| Crystal | Space group | Case | Theory | Remark | Result |
|---|---|---|---|---|---|
| orthorhombic chromium monoboride | - | +0.75% shear deformation between [001] and [010] | SCAN | - | density of states within about 0.2 eV of the Fermi level 0.595 states/eV per atom; mean Fermi velocity 3.630 10⁵ m/s; energy relative to the unstrained cell 0.328 meV/atom; shear stress 1.740 GPa |
| Mg5Se4Te | R3m | - | SevenNet-0 (machine-learned potential) | - | lowest optical phonon at the zone centre (negative if imaginary) 33.87 cm⁻¹ |
| Ag1 Au2 Zn1 | P4/mmm | - | DFT (PBEsol) | - | lowest optical phonon at the zone centre (negative if imaginary) 67.31 cm⁻¹; resistivity from phonons at 300 K (in the basal plane) 4.516 μΩ cm; resistivity from phonons at 300 K (along c) 5.442 μΩ cm; electron-phonon coupling constant λ 0.294; electrons' mean free path at 300 K 19.50 nm |
| Au1 Cu1 Zr2 | P4/mmm | - | DFT-LDA | - | formation energy -0.35 eV/atom |
| Ga1 In2 Rh2 Ru1 | I4/mmm | - | r2SCAN meta-GGA | - | formation energy -0.41 eV/atom |
| SrLa2SnO6 | R-3 | -1.5% uniaxial strain along [11-20] | DFT (PBEsol) | - | static dielectric constant 19.3 |
| Sc2 Si1 Te1 | R-3m | under biaxial strain of +2% in the (10-10) plane | r2SCAN meta-GGA | without LO-TO splitting | highest zone-center phonon frequency 312 cm-1 |
| Cr1 Cu3 | Pm-3m | - | OFR2 | - | net magnetic moment 0.00 μB/atom |
| indium tantalate (InTaO4) | Cmmm | +1.5% shear deformation between [010] and [100] | HISS | - | calculated band gap 4.98 eV |
| PdPtSb2 | P-3m1 | - | r2SCAN meta-GGA | - | resistivity from phonons at 300 K (in the basal plane) 17.52 μΩ cm; resistivity from phonons at 300 K (along c) 23.05 μΩ cm; electron-phonon coupling constant λ 0.675; electrons' mean free path at 300 K 6.539 nm |
| strontium pyrophosphate (Sr2P2O7) | C2/m | +2.25% shear deformation between [001] and [010] | DSH | - | calculated smallest direct gap 9.555 eV |
| Sr2MgSb2 | Cmc21 | -2.4% uniaxial strain along [001], other dimensions held | r2SCAN meta-GGA | without LO-TO splitting | highest zone-center phonon frequency 258 cm-1 |